Calculated properties

## Al3RhS6 (R-3, No. 148), +0.8% uniaxial strain parallel to [0001]
DFT (PBEsol) results
lowest optical phonon frequency at Γ (imaginary shown as negative): 143.4 cm-1

## NbIr (P4/mmm)
HSE06 hybrid DFT results
lowest optical phonon frequency at Γ (imaginary shown as negative): 149.8 cm-1

## GaN5Sc2Y2 (Immm, No. 71)
PET-OMAD-S (machine-learned potential) results
lowest optical phonon frequency at Γ (imaginary shown as negative): -168.9 cm-1

## MgN4Sc2Zr (I-42m, No. 121)
r2SCAN+D3(BJ)-ATM results
lowest optical phonon frequency at Γ (imaginary shown as negative): 224.5 cm-1
relative permittivity ε_r (electronic contribution, averaged over directions): 5.932
long-wavelength index of refraction (isotropic average): 2.436
birefringence (n_e − n_o): 0.053